Calculated properties

(100) SrAg4 surface (I4/mmm, tetragonal), 4.3 Å film by DFT-PBEsol (remark: doubtful) → WF 3.9 eV
Hf2Sn3Se10 (C2/m, monoclinic), atomically thin sheet, 2 layers by HSE06+D3(BJ) (remark: doubtful) → computed Eg (direct) 0.909 eV
ScFe2GeC (Cmcm, orthorhombic) by DFT-HSE06 → computed bandgap energy 0.0 eV
Nb4AgSnC2 (P-6m2, hexagonal), neutral Ag-site vacancy, 32-atom cell, from the pure elements by MACE-MPA-0 (machine-learned potential) → formation energy E_f 1.2 eV
NbWRuCo5 (Pmm2), neutral W vacancy, 32-atom cell, from the pure elements by DFT-HSE06 (remark: doubtful: it includes the strain energy of another functional's geometry) → formation energy E_f 4.0 eV
Hf3NiGe2 (Pnma), (100) surface, 10.6 Å film by r2SCAN+rVV10 → γ_surf 2.2 J/m^2
(110) FeIr2Ni8 surface (C2/m, monoclinic), 10.3 Å film by HISS → density of states within about 0.2 eV of the Fermi energy 0.219 states/eV per atom, spin polarization P close to the Fermi level 3.53 %, largest single-site spin moment (m_max) 3.364 Bohr magnetons
AuAsO4 (I-4, tetragonal) by DFT-PBEsol → computed largest energy gap near the Fermi level 2.056 eV, computed energy gap between occupied and unoccupied states 2.056 eV
Cu7GaSi2 (I4/mmm, tetragonal), Li-for-Ga substitution, 1 in 5 by DFT-HSE06 → density of states within about 0.4 eV of the Fermi energy 0.238 states/eV per atom
TiMoAlN (P-3m1), neutral Al-on-Ti antisite, 32-atom cell, from the pure elements by DFT-r2SCAN → formation energy E_f 2.0 eV
nickel(II) metavanadate (C2/c, monoclinic), neutral vanadium-site vacancy, 36-atom cell by DFT-r2SCAN → M_tot per cell 9 Bohr magnetons, largest single-site spin moment (m_max) 1.909 Bohr magnetons
SrAg2GaSn (I4mm, tetragonal), neutral antisite Ga on the Ag sublattice, 25-atom cell, from the pure elements by r2SCAN+SOC (remark: doubtful: it includes the strain energy of another functional's geometry) → formation energy E_f -0.4 eV
CaSb2O4 (C2/m), neutral O vacancy (site 4 of 4), 28-atom cell by r2SCAN+D3(BJ) → computed largest energy gap near the Fermi level 0.979 eV, computed energy gap between occupied and unoccupied states 0.979 eV
Mg6LaIn2 (P4/mmm, tetragonal), Cd-for-In substitution, 1 in 8 by rMS-RPBEl → density of states within about 0.4 eV of the Fermi energy 0.412 states/eV per atom
(001) Hf4NbN4 surface (I4/m, tetragonal), 9.1 Å film by HSEsol (remark: doubtful: it includes the strain energy of another functional's geometry) → γ_surf 1.9 J/m^2
W2MoAl (Ama2) by DFT-HSE06 → density of states within about 0.4 eV of the Fermi energy 0.321 states/eV per atom